Simulation summary

| compound | system | theory | remark | segregation energy relative to a substitutional site in bulk Rh (negative = favorable segregation) [eV] |
|---|---|---|---|---|
| sulfur at the Σ5 (310)[001] symmetric tilt grain boundary in fcc rhodium | most energetically favourable interstice, solute density of one atom per 0.91 nm² | DFT-r2SCAN | this method missed its lab check | -1.84 |